Computed values

compound, space group, case, functional, remark, result, experiment
Sr3Ti2SnO9 (strontium titanium tin oxide), P4/mmm, uniaxial strain ε = +1.2% along [100], PBEsol, doubtful, hole mass (harmonic mean over directions) 1.166 m_e, -
spinel Y2CdS4, Fd-3m, "(001) in-plane biaxial strain of +1%, no out-of-plane cell relaxation", PBEsol, -, "hole mass (harmonic mean over directions) 0.490 m_e; energy relative to the unstrained cell 2.226 meV/atom; mean in-plane stress, positive in tension 1.420 GPa", -
8H-zinc monosulfide, -, -0.5% biaxial strain parallel to (10-10), RPBE+D3, -, hole mass (harmonic mean over directions) 0.422 m_e, unstrained ZnS (phase not stated): hole mass = 0.57 m_e (average weighted mass)
KAgBrI, R3m, at p = 1.5 GPa, GLLB-SC, -, hole mass (harmonic mean over directions) 0.884 m_e, -
SrPbTi2O6, Pmm2, -, AM05+U, doubtful, hole mass (harmonic mean over directions) 1.486 m_e, -
ScAlN2 (scandium aluminum nitride), P3m1, -, PBE, -, hole mass (harmonic mean over directions) 4.657 m_e, -
Li2TaNbO6 (lithium tantalum niobium oxide), R3, -, LDA, -, hole mass (harmonic mean over directions) 2.513 m_e, -
Sn2Ge2SeTe3, Cm, "+1.5% uniaxial strain along [001], other dimensions held", GLLB-SC, -, hole mass (harmonic mean over directions) 0.341 m_e, -
AlNbO4, P21, -, PBE, doubtful, hole mass (harmonic mean over directions) 2.045 m_e, -
hafnium titanate, I41md, +2.25% biaxial strain parallel to (001), PBEsol, -, "hole mass (harmonic mean over directions) 3.487 m_e; energy relative to the unstrained cell 12.34 meV/atom; mean in-plane stress, positive in tension 7.697 GPa", -
BeZn3S4, R3m, -, PBEsol, -, hole mass (harmonic mean over directions) 0.419 m_e, -
Zn5SSe2Te2, Imm2, "-2.4% uniaxial strain along [100], other dimensions held", PBEsol, -, "hole mass (harmonic mean over directions) 0.217 m_e; energy relative to the unstrained cell 5.013 meV/atom; uniaxial stress, positive in tension -2.664 GPa", -
AgCuCl2 (silver copper chloride), P3m1, +3.6% biaxial strain parallel to (0001), PBE, -, "hole mass (harmonic mean over directions) 0.847 m_e; energy relative to the unstrained cell 6.114 meV/atom; mean in-plane stress, positive in tension 1.306 GPa", -
MgZnO2 (magnesium zinc oxide), P-3m1, -, WC, -, hole mass (harmonic mean over directions) 1.233 m_e, -
Hg2Mg3S2Se3, R3m, -, PBEsol, doubtful: the gap is so narrow that the bands may be inverted, hole mass (harmonic mean over directions) 0.143 m_e, -
Mg2Zn4Se3Te3, P3m1, -, PBE, -, hole mass (harmonic mean over directions) 0.284 m_e, -
MgCdZnO3 (magnesium cadmium zinc oxide), Cm, +1% biaxial strain parallel to (001), PBEsol, doubtful, hole mass (harmonic mean over directions) 0.603 m_e, -
SnGeSe2, -, nanosheet, GLLB-SC, -, hole mass (harmonic mean over directions) 0.373 m_e, -
cadmium metagermanate, R-3c, "(0001) in-plane biaxial strain of +2%, no out-of-plane cell relaxation", PBEsol, -, "hole mass (harmonic mean over directions) 2.037 m_e; energy relative to the unstrained cell 12.07 meV/atom; mean in-plane stress, positive in tension 9.325 GPa", -
BST 50/50, P4mm, -1.5% biaxial strain parallel to (001), AM05, -, hole mass (harmonic mean over directions) 1.281 m_e, -
tungsten(IV) oxide, P63/mmc, -, optB88-vdW, -, hole mass (harmonic mean over directions) 0.459 m_e, -
Mg6ZnO7 (magnesium zinc oxide), R-3m, -, r2SCAN, -, hole mass (harmonic mean over directions) 1.638 m_e, -
GeHfO4, P-6m2, -, PBEsol, doubtful, hole mass (harmonic mean over directions) 2.849 m_e, -
BaPbZrHfO6, Pmmm, -, PBE, doubtful, hole mass (harmonic mean over directions) 1.652 m_e, -